Calculated properties

Ti8C3P2N3 [P-3m1], As_P defect, 12.5% As doping / SOGGA / DOS within ~0.4 eV of E_F 0.345 states/eV per atom
Pt3RhCa2Si4 [C222], Hf_Ca defect, 1 in every 6 substituted / AM05 / DOS within ~0.4 eV of E_F 0.405 states/eV per atom
Ir3Zn [I4/mmm], Ga substituting for Zn, 1 in 8 / r2SCAN / DOS within ~0.4 eV of E_F 0.550 states/eV per atom
TlHf2C [P63/mmc], B_C defect, 1 in every 8 substituted / mBEEF / DOS within ~0.4 eV of E_F 0.293 states/eV per atom
Mg3ZnIn [C2/m], neutral Mg vacancy (next to 1 In, 7 Mg and 5 Zn), 30-atom cell / SCAN+rVV10 / DOS within ~0.4 eV of E_F 0.355 states/eV per atom
Al6Zn2Sr [P4/mmm], Ba_Sr defect, 1 in every 4 substituted / r2SCAN+SOC (remark: doubtful) / DOS within ~0.4 eV of E_F 0.393 states/eV per atom
GaMo2TiC2 [P63/mmc] / HSE06 / DOS within ~0.4 eV of E_F 0.329 states/eV per atom
Zn5AuCa6 [C2/m], In_Zn defect (next to 8 Ca), 1 in every 15 substituted / SG4 / DOS within ~0.4 eV of E_F 0.626 states/eV per atom
AgAu5 [Cmmm], Pd_Ag defect, 1 in every 6 substituted / PBEsol / DOS within ~0.4 eV of E_F 0.290 states/eV per atom
6R-TaSe2 [R3m], Mn substituting for Ta (site 2 of 2), 1 in 8 / r2SCAN / DOS within ~0.4 eV of E_F 0.413 states/eV per atom / spin polarization near E_F -11.29 % / total spin magnetic moment of the cell 2.881 μB / max. atomic spin moment m_s 3.643 μB
AuCoIr2La6 [R3] / HSE06 / DOS within ~0.4 eV of E_F 0.639 states/eV per atom
SnSi3 [P3m1] / PBEsol / DOS within ~0.4 eV of E_F 0.099 states/eV per atom
NbRb2F6 [P-3m1] / r2SCAN-L / DOS within ~0.4 eV of E_F 0.855 states/eV per atom
Pb2ScBa3O9 [P-3m1], Sb_Pb defect, 1 in every 4 substituted / r2SCAN+rVV10 / DOS within ~0.4 eV of E_F 0.554 states/eV per atom
Rh6Mn2B [Fm-3m], neutral H_i defect, 36 atoms per supercell / HISS / DOS within ~0.4 eV of E_F 0.473 states/eV per atom / spin polarization near E_F 0.41 % / total spin magnetic moment of the cell 40.06 μB
Co3Rh3Mo2 [P-6m2], neutral Co_Mo defect (site 2 of 2), 24 atoms per supercell / PBEsol / DOS within ~0.4 eV of E_F 0.903 states/eV per atom / spin polarization near E_F -10.54 % / total spin magnetic moment of the cell 10.63 μB / max. atomic spin moment m_s 1.930 μB